{"formula": "TiRuNiAl", "sg": "F-43m, #216", "case": "neutral Ti antisite on the Ni site, 32-atom cell, from the pure elements", "xc": "BLYP", "remark": "doubtful: it includes the strain energy of another functional's geometry", "formation enthalpy [eV]": 1.0}
{"formula": "Ni3AuIn2", "sg": "P-6m2", "case": "neutral In vacancy (9-fold site), 36-atom cell, from the pure elements", "xc": "PET-OMat-S (machine-learned potential)", "formation enthalpy [eV]": 2.3}
{"formula": "Sn7Ge4Si", "sg": "P3m1, #156", "case": "neutral Ge vacancy (site 2 of 4), 36-atom cell, from the pure elements", "xc": "HSE06", "remark": "doubtful: it includes the strain energy of another functional's geometry", "formation enthalpy [eV]": 2.4}
{"formula": "Cs2SrCdAs2", "sg": "P-4m2, #115", "case": "neutral Ar interstitial, 48-atom cell, from the pure elements", "xc": "HSE06", "formation enthalpy [eV]": 1.1}
{"formula": "In8P5As3", "sg": "P3m1", "case": "neutral In-on-P antisite (site 1 of 5), 48-atom cell, from the pure elements", "xc": "PBEsol", "formation enthalpy [eV]": 2.4}
{"formula": "Ga3As2Sb", "sg": "P-4m2", "case": "neutral Sb-on-As antisite (site 3 of 3), 24-atom cell, from the pure elements", "xc": "r2SCAN", "formation enthalpy [eV]": 0.6}
{"formula": "K2VFCl4", "sg": "P4/mmm, #123", "case": "neutral vanadium vacancy, 32-atom cell, from the pure elements", "xc": "r2SCAN+rVV10", "remark": "doubtful: it includes the strain energy of another functional's geometry", "formation enthalpy [eV]": 6.8}
{"formula": "Sc4PSe2S", "sg": "P2/m, #10", "case": "neutral Se vacancy (site 2 of 2), 32-atom cell, from the pure elements", "xc": "r2SCAN", "formation enthalpy [eV]": 4.1}